First-principles data

At the DFT (r2SCAN) level, hexagonal TaN [P-62m, hexagonal] (ε-phase structure) shows a Bader charge of Ta (on the site beside 3 N) of 1.28 e, a Bader charge of N (on the site beside 5 Ta) of -1.69 e and a Bader charge of Ta (on the site beside 6 N) of 1.89 e. At the DFT (r2SCAN) level, a Ta atom (bonded to 6 N at 1.85 to 2.66 Å; bonded to the added N; 0.3 Å outside the electrode's outer plane) at N on O's site (2.1 Å into the amorphous HfO2 from the electrode's outer plane) in a stack of TaN(001)–amorphous HfO2–TaN(001) junction with O added at an areal density of 4.8 nm⁻² (remark: one small model of the interface; the stack has a lower, rebuilt form; includes a wider rearrangement of the stack) shows a Bader charge of Ta (ground state) of 2.31 e. According to DFT (r2SCAN), a Ta atom (bonded to 1 O at 1.77 Å and 5 N at 2.12 to 2.38 Å; bonded to the added O; in the electrode's outer plane) at interstitial O (2.0 Å into the amorphous Al2O3 from the electrode's outer plane) in a stack of TaN(001)–amorphous Al2O3–TaN(001) junction with O added at an areal density of 4.8 nm⁻² (remark: one small model of the interface; the stack has a lower, rebuilt form; includes a wider rearrangement of the stack; atoms move off their sites) has a Bader charge of Ta (ground state) of 2.50 e. According to DFT (r2SCAN), Ta-for-W substitution in amorphous Ni55W45 (site average) (remark: a learned potential made the glass) has a Bader charge of Ta of 1.03 e, a Bader volume of Ta of 14.1 Å³, a magnetic moment of Ta of 0 μB and a distance from Ta to its nearest atom of 2.52 Å.